First-principles data

r2SCAN gives a dilute solid solution of aluminum in A15 elemental chromium a volume change per Al atom substituting for Cr of 1.9 Å³.